Simulation summary

| Crystal | Space group | Theory | Result |
|---|---|---|---|
| Sn2Pb5Si | P3m1 | PBEsol+D3 | formation energy from the elements 0.3 eV atom⁻¹ |
| ScInN2 | C2/m | GGA-PBEsol | lowest optical phonon frequency at Γ (imaginary shown as negative) 124.6 cm-1 |